Computed values

DFT-PBE predicts that SrBaHf2O6 (Fm-3m) has an E_form of -3.39 eV atom⁻¹.
DFT-PBEsol predicts that β-NiAl has a density of 6.037 g cm⁻³, a mean NN distance of 2.483 Å, a cell parameter a of 2.867 Å and an average nearest-neighbor distance at the 8-coordinate Ni site of 2.483 Å. When it is measured, the density is 5.9 g/cm³ (298 K) and a = 2.881 Å (B2).
DFT-PBE gives CoPt3Ge4 (Pm) (+0.75% biaxial strain in the (001) plane) an energy relative to the unstrained structure of 1.163 meV/atom and a mean in-plane normal stress in the tension-positive convention of 1.709 GPa.
HSE06@PBE gives ZrHfO4 (P-4m2) (+2% biaxial strain in the (001) plane, other dimensions held) a calculated E_gap of 5.92 eV.
PET-MAD-S 1.6 (machine-learned potential) predicts that NbW3Se2Te6 (Pm) (remark: doubtful: it includes the strain energy of another functional's geometry) has an E_form of -0.30 eV atom⁻¹.
DFT-PBEsol predicts that yttrium manganese iron silicide (Y4MnFe3Si4) (P-4m2) has an atomic volume of 17.3 A^3/atom.
DFT-PBE gives MgZnO2 (R-3m) (-1.5% biaxial strain in the (0001) plane) an atomic volume of 9.7 A^3/atom.
DFT (LDA) predicts that B3 aluminum arsenide has a ν_H of 0.270, a H_V (empirical estimate) of 6.217 GPa, a longitudinal acoustic velocity (polycrystalline average) of 5.876 km/s, a polycrystalline transverse sound velocity of 3.300 km/s and a Debye temperature Θ_D from the average sound velocity of 388.0 K. As measured, it has a Poisson's ratio of 0.3 (zincblende), a microindentation hardness of 500 kgf/mm², or 4.9 GPa (sphalerite), a longitudinal speed of sound of 5.7 km/s (approximate, derived from GaAs/AlAs superlattice line frequencies with elastic model, along growth axis, Raman folded acoustic phonons) and a Debye temperature of 417 K (cubic, 300 K).
DFT-PBEsol predicts that a nanosheet of HfSSe (biaxially strained in plane by +2.4%) has an EA of 5.13 eV.
PBE+D3 predicts that Ag3Cd3Sn2 (Pmm2) (+2.25% shear strain between [001] and [100]) has a D(E) averaged from about 0.2 eV below to about 0.2 eV above E_F of 0.313 states/eV per atom.
EAM (force field) predicts that Pt3NiAl4 intermetallic (R3) (under uniaxial strain of +2% in the [1-100] direction, other dimensions fixed) has an energy relative to the unstrained structure of 2.517 meV/atom and an axial stress under uniaxial loading (tensile positive) of 2.657 GPa.
DFT-PBEsol predicts that Ti5W3C4 (R3m) (+0.5% biaxial strain in the (0001) plane) has a D(E) averaged from about 0.4 eV below to about 0.4 eV above E_F of 0.673 states/eV per atom, an energy relative to the unstrained structure of 0.771 meV/atom and a mean in-plane normal stress in the tension-positive convention of 1.978 GPa.